Computed values

At the r2SCAN+SOC level, the (110) surface of TiRu2Ge (Fm-3m) (4.3 Å film) shows a vacuum work function of 4.39 eV.
According to HSE06, a (1 0 0)-oriented Nb₃Si₂ surface (P4/mbm, No. 127) (d_slab = 13.4 Å) has a vacuum work function of 4.24 eV.
According to r2SCAN, a (101̄0)-oriented Sc₂ZrN₃ surface (P3̄m1, No. 164) (d_slab = 13.8 Å) has a vacuum work function of 3.93 eV.
At the PBEsol level, a (1 1 0)-oriented half-Heusler ScPtSn surface (d_slab = 9.0 Å) shows a vacuum work function of 3.89 eV.
At the r2SCAN level, a (100) surface slab of CePd₂Si₂ (thickness ≈ 8 Å, Sr substituted for the outermost Ce) (remark: doubtful) shows a vacuum work function of 3.73 eV.
At the HSE06 level, a (1 1 0)-oriented LaUAs₂ surface (P4/mmm, No. 123) (d_slab = 5.9 Å) (remark: doubtful) shows a vacuum work function of 3.54 eV.
According to HSE06, a (1 0 1)-oriented Sc₅Ru₄Pt surface (P4/mmm, No. 123) (d_slab = 12.5 Å) has a vacuum work function of 3.40 eV.
According to r2SCAN, a (110) surface slab of La₄Sc (around 8 Å thick, {100} surface in the parent cubic setting) has a vacuum work function of 2.89 eV.
According to r2SCAN+SOC, a (1 1 0)-oriented SrZrPd₂ surface (P4/mmm, No. 123) (d_slab = 9.6 Å) has a vacuum work function of 2.89 eV.
At the HSE03 level, a (100) surface slab of iridium monoboride (film thickness ~8 Å) shows a vacuum work function of 5.20 eV.
According to HISS, the (101) surface of V3Mo2Rh (P4/mmm) (11.5 Å film) has a vacuum work function of 3.58 eV.
At the r2SCAN level, a (0 1 0)-oriented IrIn surface (C2/m, No. 12) (d_slab = 8.9 Å) shows a vacuum work function of 4.67 eV.
At the r2SCAN+D4 level, a (112̄0)-oriented BaCaAs₂ surface (P6̄m2, No. 187) (d_slab = 9.4 Å) (remark: doubtful) shows a vacuum work function of 2.58 eV.
According to HSEsol, a 2D form of ZrNb₂Te₆ (C2/m, No. 12) (1-layer slab) has a vacuum work function of 4.90 eV.
According to LDA, a (1 0 0)-oriented Zr₃CoSi₂ surface (Pnma, No. 62) (d_slab = 10.5 Å) has a vacuum work function of 4.28 eV.
At the HISS level, the (110) surface of LaCuIn2 (Cmcm) (8.3 Å film) shows a vacuum work function of 4.13 eV.
According to HSE06, a (1 1 0)-oriented niobium diphosphide surface (C2/m, No. 12) (d_slab = 12.0 Å) has a vacuum work function of 5.26 eV.
At the PBEsol level, a (0 0 1)-oriented YbAuIn₂ surface (Cmcm, No. 63) (d_slab = 3.8 Å) shows a vacuum work function of 3.93 eV.
According to r2SCAN, a (1 0 1)-oriented Rh₄Pt₅Zn surface (P4/mmm, No. 123) (d_slab = 8.1 Å) has a vacuum work function of 4.90 eV.
According to r2SCAN, a (1 0 1)-oriented CoNi₄ surface (I4/m, No. 87) (d_slab = 8.8 Å) has a vacuum work function of 4.41 eV.
At the r2SCAN+D3(BJ) level, a sheet of Zr2TiSnTe8 (P2/m) (1 layer) shows a vacuum work function of 5.27 eV.
At the r2SCAN level, the (110) surface of Pd4P (I41/a) (7.2 Å film) shows a vacuum work function of 4.74 eV.
According to BEEF-vdW, a (1 1 0)-oriented MgRuCoSi surface (F4̄3m, No. 216) (d_slab = 6.2 Å) has a vacuum work function of 4.43 eV.
At the HSE06 level, the (100) surface of La3Si2C2 (I4/mmm) (7.6 Å film) shows a vacuum work function of 3.03 eV.
According to PBEsol, a (1 1 0)-oriented CuI₂Br surface (P2₁/m, No. 11) (d_slab = 11.2 Å) (remark: doubtful: a missing or small moment may come from starting with too little spin, or none) has a vacuum work function of 6.00 eV.
At the r2SCAN level, a (1 0 0)-oriented Pu₂Pt₂In surface (P4/mbm, No. 127) (d_slab = 3.8 Å) (remark: not the ground state) shows a vacuum work function of 2.70 eV.
At the r2SCAN level, a (1 0 0)-oriented Ta₃Al₂ surface (P4/mbm, No. 127) (d_slab = 10.4 Å) shows a vacuum work function of 4.31 eV.
At the r2SCAN+D3(BJ) level, a (1 0 0)-oriented CaZn₂AlSi surface (Imm2, No. 44) (d_slab = 12.0 Å) shows a vacuum work function of 3.98 eV.
According to HSE03, the (010) surface of PdNiSn4 (P21/c) (13.9 Å film) has a vacuum work function of 4.18 eV.
At the optB88-vdW level, a sheet of NbSn2S4Se2 (C2/m) (2 layers) shows a vacuum work function of 5.83 eV.
At the PBEsol level, a (1 0 0)-oriented VWRu surface (P4/nmm, No. 129) (d_slab = 7.6 Å) shows a vacuum work function of 4.07 eV.
According to HSEsol, a (1 1 0)-oriented Hf₂NbCN₂ surface (I4mm, No. 107) (d_slab = 11.2 Å) has a vacuum work function of 2.78 eV.